{"formula": "gaseous WI2", "case": "name: tungsten diiodide", "xc": "ωB97M-V//ωB97X-D3(BJ)", "weight of W-centered 5d orbitals in the vertical-ionization hole orbital [%]": 62, "weight of I-centered 5p orbitals in the vertical-ionization hole orbital [%]": 37, "rms radius of the orbital vacated by ionization without geometry relaxation [Å]": 2.0}